Computed values

DFT-HSE06 gives Be1 Br3 Cl1 Cu2 (Cm) (remark: doubtful: it includes the strain energy of another functional's geometry) an excess enthalpy over a mechanical mixture of I-42m BeCu<sub>2</sub>Cl<sub>4</sub> and I-42m BeCu<sub>2</sub>Br<sub>4</sub> of 2.241 meV atom⁻¹.
DFT-HSE06 gives Be1 Br2 Cl2 Cu2 (Fmm2) (remark: doubtful: it includes the strain energy of another functional's geometry) an excess enthalpy over a mechanical mixture of I-42m BeCu<sub>2</sub>Cl<sub>4</sub> and I-42m BeCu<sub>2</sub>Br<sub>4</sub> of 2.201 meV atom⁻¹.